LAK + Landauer transport gives the bcc Mo(110) / about 15 Å of melt-quenched TaN / bcc Mo(110) junction (the lowest in energy of 3 small samples, listed from the bottom up, close-packed rows parallel) (remark: the same calculation in r2SCAN missed its lab check on sharp joins of pure metals; a learned potential made the glass) a Sharvin-corrected specific resistance of 6.15 fΩ m², an electron reflection coefficient R (mean) of 87.3 % and a Landauer G/A of 0.1419 ×10¹⁵ S/m².

HSE06 predicts that magnesium on the silicon site (Mg_Si) in beta-Si3N4 (charge 0, spin 1, about Cs symmetry, nucleus: N with 3 Si at 1.74 to 1.77 Å, 2.84 Å from the atom with the most spin, mean of 2 alike) has an isotropic hyperfine parameter A_iso of ¹⁴N of 3.12 MHz, a dipolar hyperfine coupling T of ¹⁴N (A∥ = A_iso + 2T) of 2.52 MHz, a ¹⁴N NQCC of -1.48 MHz, an EFG asymmetry parameter η of 0.03, a spin-up minus spin-down electron count in the atom's Voronoi cell of 0.087 electrons and an integrated s spin density inside the atomic PAW sphere of 0.003 electrons.

DD-PBE0 on HSE06 geometries predicts that ruthenium on the zinc site (Ru_Zn) in ZnO (charge +3, spin 1/2, about Cs symmetry, nucleus: Zn with 4 O at 1.96 to 2.08 Å, 3.42 Å from the atom with the most spin) (remark: the isotropic part lacks core polarization) has an isotropic part of the zinc-67 hyperfine coupling of 3.41 MHz and a ⁶⁷Zn anisotropic hyperfine constant b (A∥ = a + 2b) of 0.86 MHz.

r²SCAN + Boltzmann transport with a constant mean free path gives Cu2TiAl (space group Fm-3m) (r2SCAN structure) (remark: this method missed its lab check) a 295 K Hall concentration (unsigned, from the mean Hall coefficient) of 3.17 ×10²² cm⁻³ and a Hall mobility per nm of mean free path at 295 K of 1.71 cm2/V·s.

RPBE//r²SCAN+rVV10 predicts that the reaction Ga(OCH3)2* + CH3OH(g) → Ga(OCH3)3* + H* (on O) at a top Ga atom (originally bonded to 3 O) on bare β-Ga2O3(010) (1.37 nm² cell) (remark: not checked against measurements; the surface is metastable, as it has a lower form) has an energy of reaction for ligand uptake of -0.37 eV.

ωB97M-V//ωB97X-D3(BJ) gives the precursor complex for gas-phase conversion of MoO2Br2 and SiH3OH into MoO2(OSiH3)Br and HBr (singlet; second reactant: a molecular model of a lone silanol, in its smallest model; surface modeled: silica) (remark: not checked against measurements) a relative enthalpy at 298 K (vs. separated reactants) of -34.7 kJ/mol.

ωB97M-V//r²SCAN+rVV10 predicts that HfCl4 adsorbed on a full inhibitor layer of trimethoxy(propyl)silane (bound by Si(nPr)(OMe)3 + H* → SiC5H13O2* + CH4O; 2.3 per nm²) on hydroxylated monoclinic ZrO2(-111) facet bearing 4.5 bridging OH groups per square nanometer (1.33 nm² periodic slab model) (remark: not checked against measurements; includes a rearrangement of the surface) has an energy of molecular adsorption, with negative values meaning bound of -0.45 eV.

r²SCAN+rVV10 gives tetragonal (P4mm) PbTiO3(001) sandwiched between short-circuited Pt(001) electrodes (17 cation planes thick, ending in PbO, at -1% biaxial strain, fcc Pt strained to fit the film, abrupt single-domain model, at the interface that the polarization points away from) (remark: not checked against measurements) an interfacial O–Pt contact density (O in the film, Pt in the electrode) of 6.8 per nm², a d_min(O_film–Pt_electrode) of 1.98 Å, an avg. contact length, film O to electrode Pt of 1.98 Å, an interfacial Pb–Pt contact density (Pb in the film, Pt in the electrode) of 6.8 per nm², a d_min(Pb_film–Pt_electrode) of 2.77 Å and an avg. contact length, film Pb to electrode Pt of 2.77 Å.

ωB97M-V/C-PCM//B3LYP-D4 gives the aqueous cleavage of the Si-H bond of SiHF2-H by OH⁻ (3 further explicit waters, etchant at 1 mol/L, associative path) (remark: this method missed its lab check; no saddle was found, so a constrained structure stands in for it) a Gibbs free energy difference ΔG at 25 °C of transition state 1 (Si-O formation accompanied by H transfer) with respect to the sum of the isolated reactants of 34.7 kJ/mol and a free energy of the third transition state (Si–O bond forming, hydrogen transfer) with respect to the isolated reactants at 25 °C of 7.4 kJ/mol.

r²SCAN with semicore states predicts that an O atom (bonded to 1 Ga and 2 Zn at 1.82 to 1.93 Å) in Ga-Zn-O in the amorphous phase (Ga:Zn at. ratio 1:2) (quenched, defect-free, sample ID 2) (remark: such values missed their lab check; a learned potential made the glass; the sign means little, as η is near 1) has a ¹⁷O NMR quadrupolar coupling parameter C_Q of 4.44 MHz.

r²SCAN-D4/SMD//B3LYP-D4 with no outer waters gives the reaction [WO2(OH)2(H2O)2] + C6H6O2 ⇌ [WO(C6H4O2)(OH)2(H2O)] + 2 H2O in aqueous solution (ligand, in any protonation state: catecholate) (remark: not checked against measurements, and ωB97M-V/SMD's mean absolute error on binding constants is 8.1 log units) a log K_eq at 25 °C of 4.6.

HSE06 gives tetragonal HfO2 (P42/nmc) whose cation sites are 3.12% La and 3.12% Al and whose O sites are 1.56% vacant for charge compensation (cell and ions relaxed to zero stress, single Hf30LaAlO63 SQS cell) (remark: not checked against measurements; the tetragonal cell is distorted, and is tetragonal only on average) an ε_∞ (mean) of 4.41.

r²SCAN+rVV10 predicts that the reaction Hf(NMe2)4 → C8H23HfN4* + H* (by C-H scission; Hf(NMe2)4 = tetrakis(dimethylamido)hafnium) at a full inhibitor layer of ethanol (bound by EtOH → C2H5O* + ½ H2; 5.4 per nm²) on bare Co(0001) surface (1.47 nm² periodic slab model) (remark: an unconfirmed saddle; the inhibitors move aside, over an unknown barrier) has a Bader charge on the reacting Co atom in the transition state of 0.11 e, a Bader charge on the reacting C atom in the transition state of 0.28 e and a Bader charge on the reacting H atom in the transition state of -0.17 e.

optB88-vdW//rev-vdW-DF2 gives the reaction cyclo[CH(SiH3)CHCHCHCH]* → cyclo[CH(SiH2)CHCHCHCH]* + H* on Si-terminated PtSi(011) (axes b < a < c) (remark: the same calculation in rev-vdW-DF2 missed its lab check; DFT didn't follow the whole path) an E_a from the adsorbed reactant of 0.55 eV and an E_TS relative to the gas-phase reactant of -1.48 eV.

B2GP-PLYP-D3(BJ)//ωB97X-D3(BJ) gives the gas-phase dissociative ionization e⁻ + HfCl2(OiPr) → HfCl2 + OiPr⁺ (rearranged) + 2 e⁻ (remark: not checked against measurements; spin-contaminated) a 0 K thermochemical threshold energy of 11.08 eV.

ωB97X-D3(BJ) gives the gas-phase reaction NH3 + SiCl(OSiH3)3 → HCl + Si(NH2)(OSiH3)3 (second reactant: a molecular model of a chloride; surface modeled: silica) a d(H–Cl) of the new bond in the first product of 1.28 Å, a Mayer bond order (MBO) of the newly formed H–Cl bond in the first product of 0.99, a length of the new silicon–nitrogen bond in the second reaction product of 1.70 Å, a Si–N Mayer bond order in the second product (new bond) of 1.31 and a Hirshfeld charge of the reaction-site Si atom in the second product of 0.58 e.

harmonic transition-state theory on RPBE//rev-vdW-DF2 gives the elementary step Ti(NH2)Cl4* + H* → Ti(NH2)Cl3* + HCl* on N/Ti-terminated TiN(100) (remark: only an estimate, as no saddle converged; a reactant or product has no intact minimum) a log10 of the forward reaction rate per site in s⁻¹ at unit coverages and 200 °C of -2.4, a log10 of the forward reaction rate per site in s⁻¹ at unit coverages and 300 °C of 0.4 and a log10 of the forward reaction rate per site in s⁻¹ at unit coverages and 400 °C of 2.4.

r²SCAN+rVV10 gives gallium- and vanadium-doped TiO2 anatase (1 Ga and 1 V in place of titanium in 8 formula units) (most stable of the configurations tested, unstressed P-42m structure) (remark: not checked against measurements) an O character of the VBM of 0.97, a CBM V fraction of 0.77, a CBM O fraction of 0.13 and a CBM Ti fraction of 0.08.

PBE0-D3(BJ)//ωB97X-D3(BJ) predicts that dissociative electron attachment to gas-phase CHF3 yielding CHF2⁻ + F (remark: not checked against measurements) has a 0 K thermochemical threshold energy of 4.81 eV.

LDA predicts that rutile TiO2 with 2 La for Ti and 1 O vacancy in 8 formula units (lowest arrangement found, (101) film clamped to the lattice of SnO2, space group P1, the ideal rutile cell's axes) (remark: not checked against measurements; the rutile cell is probably only metastable; the rutile cell is partly reconstructed; for one orientation of the dopants) has an a of 4.978 Å, a lattice constant b of 4.737 Å, a lattice parameter c of 3.146 Å, a unit-cell volume per formula unit (V/Z) of 36.09 Å^3 and a maximum lattice angle deviation from 90° of 11.3 degrees.

r²SCAN predicts that the Ta grain boundary (bcc, Σ17, symmetric tilt, plane (334), axis [1-10]) (remark: not checked against measurements) has a bulk cleavage energy on the grain boundary planes of 5.93 J m⁻².

HSE06 on r²SCAN geometries predicts that an O atom (of a hydroxyl; neighbours Ga at 1.90 Å (which has 5 O), Ga at 2.00 Å (6 O); H at 0.963 Å; 0.96 Å from the defect) at interstitial H (charge -1; as a hydroxyl; nearest metals Ga at 2.4 Å, Ga at 2.4 Å, Ga at 2.5 Å, In at 2.7 Å and In at 2.9 Å) in a-InGaZnO (In:Ga:Zn = 1:4:1) (remark: such values missed their lab check; a learned potential made the glass; metals trap two of the electrons, and in HSE06 such forms are almost never as stable as charge +1; includes a lasting rearrangement of the glass; the sign means little, as η is near 1) has a ¹⁷O NMR quadrupolar coupling parameter C_Q of 7.70 MHz and an EFG asymmetry parameter η of 0.79.

B2GP-PLYP-D3(BJ)//ωB97X-D3(BJ) gives the gas-phase dissociative electron attachment e⁻ + Sb(OMe)3 → Sb(OMe)2⁻ + OCH3 (remark: not checked against measurements) a 0 K thermochemical threshold energy of 2.13 eV.

LDA gives TiO2:Y (rutile, 2 Y_Ti + 1 V_O in 8 f.u.) (epitaxial (001) film at +2% biaxial strain, lowest in energy of the configurations tested, Imm2, referred to ideal rutile axes, a ≤ b, mechanically clamped monodomain at 0 K) (remark: the same calculation in r2SCAN+rVV10 missed its lab check; undoped rutile TiO2 comes out much too soft) a smallest principal component of the static permittivity tensor of 13.6, a median eigenvalue of the static permittivity tensor ε_s of 35.6 and a static relative permittivity ε_r (maximum principal value) of 52.7.

ωB97M-V//ωB97X-D3(BJ) gives gaseous SnF3Cl (name: chlorotrifluorotin) a weight of Cl-centered 3p orbitals in the vertical-ionization hole orbital of 94 % and a hole-orbital RMS radius (vertical ionisation) of 1.3 Å.

harmonic transition-state theory on rev-vdW-DF2 predicts that the reaction CH2C* → CH2* + C* on Si-terminated Mo3Si(110) (remark: this method missed its lab check on barriers) has a log₁₀ of the forward rate constant k_f (s⁻¹) at 200 °C of -4.7, a log₁₀ of the forward rate constant k_f (s⁻¹) at 300 °C of -1.6, a log₁₀ of the forward rate constant k_f (s⁻¹) at 400 °C of 0.6 and a log10(k_rev/s⁻¹) at 300 °C, per site at unit coverages of 7.6.

LDA predicts that a bilayer of WSSe (Se-W-S from the bottom) on MoSe2 in AbA BaB stacking (sites lettered from the bottom, anions in capitals, strained to a common lattice) (remark: not checked against measurements) has an interlayer separation measured between the facing planes of atoms of 3.068 Å, a Δφ (electrostatic potential in vacuum, above minus below) of -647.0 mV, an interlayer C-mode frequency (rigid-layer approximation) of 20.2 cm^-1 and a rigid-layer LBM frequency of 30.7 cm^-1.

rev-vdW-DF2 gives the reaction Ru(C6H6)(chd)* + O* → Ru(cyclo[CH2CHCHCHCHCH])(C6H6)* + OH* on Ru(0001) precovered with 5.0 O per nm² (1.59 nm² cell, chd: 1,3-cyclohexadiene) (remark: this method missed its lab check on clean surfaces' barriers) a reaction barrier referenced to the separately adsorbed reactants of 1.75 eV.

HSE06 gives an O vacancy near the interface of amorphous Al2O3 on bixbyite In2O3(001) (0.0 Å into the bixbyite In2O3 from interface 1, total charge +2, reaction: H in the O vacancy + H on a nearby anion → the vacancy + H2) (remark: one path at one site in one model; not checked against measurements) an E_a,fwd of 1.36 eV, a reverse barrier of 0.10 eV and a reaction energy of 1.25 eV.

transition-state theory on r²SCAN+rVV10 predicts that the reaction Ru(tmm)(CO)3 → Ru(tmm)(CO)2* + CO (Ru(tmm)(CO)3 = tricarbonyl(trimethylenemethane)ruthenium) at a full inhibitor layer of 2,2,6,6-tetramethyl-3,5-heptanedione (enol) (bound by Hthd + OH* → C11H19O2* + H2O; 1.4 per nm²), less one molecule per cell, on amorphous SiO2 surface with an OH density of 4.1 nm⁻² (1.45 nm² surface unit cell, gas-phase pressure of 10 Pa) (remark: not checked against measurements; from a constrained structure, not a true saddle; one patch of a glass that a learned potential made; the constraint may raise the top; the slab has a lower form; with estimated vibrations) has a log10(r_net / s⁻¹) per site at 150 °C, competing reactions neglected of -20.0, a log10(r_net / s⁻¹) per site at 250 °C, competing reactions neglected of -16.5 and a log10(r_net / s⁻¹) per site at 350 °C, competing reactions neglected of -14.1.

harmonic transition-state theory on r²SCAN+rVV10//rev-vdW-DF2 gives the reaction MoCp(CO)2(NO)* → MoCp(CO)2* + NO* on Mo(110) precovered with 1.7 (Cp) per nm² (periodic surface cell of 1.75 square nanometres) (remark: the same calculation in rev-vdW-DF2 missed its lab check on clean surfaces' barriers; an adsorbed state may be short-lived; it may split as it lands; the barrier may be too high, as the path starts above the reactants' lowest state; may be too fast, as any rise to the separated fragments isn't counted) a log₁₀ of the forward rate constant k_f (s⁻¹) at 200 °C of 6.4, a log₁₀ of the forward rate constant k_f (s⁻¹) at 300 °C of 7.5 and a log₁₀ of the forward rate constant k_f (s⁻¹) at 400 °C of 8.3.

HSE06-D3(BJ)//r²SCAN+rVV10 predicts that the reaction O-H* + MoCp2H2 → O-MoH(C5H5)2* + H2 (MoCp2H2 = bis(cyclopentadienyl)dihydridomolybdenum) on amorphous WO3 with 4.1 OH per nm² (a model of tungsten's native oxide) (1.46 nm² cell) (remark: r2SCAN+rVV10 missed its lab check on barriers; from a constrained structure, not a true saddle; its electronic state is in doubt; one patch of a glass that a learned potential made) has an activation barrier from the adsorbed state of 2.72 eV and a ΔE‡ relative to the separated reactants of 1.35 eV.